Calculated properties

layered hexagonal (held flat) GaN with Mg on 16.7% of the cation sites and Ge on 16.7% of the cation sites, stress-free, one quasi-random Ga32Mg8Ge8N48 cell
functional: DFT (PBEsol)
remark: not checked against measurements
a-axis lattice constant: 3.353 angstrom
lattice constant c: 4.581 angstrom

Zn/Zr co-doped zinc-blende Al0.75Sc0.25N (8.33% Zn and 8.33% Zr, as fractions of cation sites), fully relaxed, single Al28Sc12Zr4Zn4N48 SQS
functional: DFT (PBEsol)
remark: not checked against measurements
a-axis lattice constant: 4.558 angstrom